When a 5-layer stack of MoS2 in AbA CaC AcA BaB AbA stacking (site letters run upward through the stack, cations lowercase and anions uppercase) is calculated with rev-vdW-DF2 (remark: not checked against measurements), the E$_v$ vs. top-surface vacuum level is -5.483 eV and the CBM energy referenced to the top-surface vacuum level is -4.557 eV.
We ran r2SCAN+rVV10 on a 5-layer stack of WS2 in AbA CaC BcB CbC BaB stacking (site letters run upward through the stack, cations lowercase and anions uppercase) (remark: not checked against measurements) and found that its E$_v$(Γ) vs. top-surface vacuum level is -5.348 eV, its VBM weight on layer 1 from the bottom is 13 %, its VBM weight on layer 2 from the bottom is 38 %, its VBM weight on layer 3 from the bottom is 31 %, its VBM weight on layer 4 from the bottom is 15 % and its VBM weight on layer 5 from the bottom is 4 %.
We ran rev-vdW-DF2 with spin-orbit coupling on a 5-layer stack of WSe2 in AbA BcB CbC BcB CaC stacking (site letters run upward through the stack, cations lowercase and anions uppercase) (remark: not checked against measurements) and found that its valence band maximum at the K point with respect to the top-surface vacuum level is -5.085 eV, its VBM weight on layer 1 from the bottom is 0.00 %, its VBM weight on layer 2 from the bottom is 0.00 %, its VBM weight on layer 3 from the bottom is 0.00 %, its VBM weight on layer 4 from the bottom is 1 % and its VBM weight on layer 5 from the bottom is 99 %.
When a 4-layer stack of BN in Ab Ca Ac Ca stacking (site letters run upward through the stack, cations lowercase and anions uppercase) is calculated with rev-vdW-DF2 (remark: not checked against measurements), the E$_v$ vs. top-surface vacuum level is -6.035 eV and the CBM energy referenced to the top-surface vacuum level is -1.765 eV.
We ran HSE06 on r2SCAN+rVV10 geometries on a 4-layer stack of H-MoTe2 in AbA CaC BcB CbC stacking (site letters run upward through the stack, cations lowercase and anions uppercase) (remark: not checked against measurements) and found that its valence band maximum at the K point with respect to the top-surface vacuum level is -5.104 eV, its VBM weight on layer 1 from the bottom is 99 %, its VBM weight on layer 2 from the bottom is 1 %, its VBM weight on layer 3 from the bottom is 0.00 %, its VBM weight on layer 4 from the bottom is 0.00 % and its CBM energy at 0.60 of the distance from Γ to K, referenced to the top-surface vacuum level is -3.778 eV.
We ran rev-vdW-DF2 on an AcBbA BcCaB-stacked α-In$_2$Se$_3$ bilayer with the fourfold-coordinated sides facing inward (-2% in-plane biaxial strain, sites labeled bottom to top, uppercase for anions and lowercase for cations) (remark: not checked against measurements; a layer's own planes slip at some shifts, so it may keep its form only by symmetry) and found that its E$_v$ vs. top-surface vacuum level is -6.346 eV and its CBM energy referenced to the top-surface vacuum level is -5.881 eV.
When a trilayer with MoSe$_2$ as the bottom and middle layers, WSe$_2$ as the top layer and AbA CaC AcA stacking order (registry given bottom first, anions in caps, strained to a shared lattice constant a) is calculated with r2SCAN+rVV10 (remark: not checked against measurements), the E$_v$(Γ) vs. top-surface vacuum level is -5.210 eV, the VBM weight on layer 1 from the bottom is 18 %, the VBM weight on layer 2 from the bottom is 54 %, the VBM weight on layer 3 from the bottom is 28 %, the CBM energy at 0.56 of the distance from Γ to K, referenced to the top-surface vacuum level is -3.989 eV and the proportion of the conduction-band-edge state localised in layer 1 from the bottom is 28 %.
When a 4-layer stack of InSe in AbbA CaaC AbbA BaaB stacking (sites lettered from the bottom, anions in capitals) is calculated with DFT (LDA) (remark: not checked against measurements), the E$_v$ vs. top-surface vacuum level is -5.558 eV and the CBM energy referenced to the top-surface vacuum level is -4.870 eV.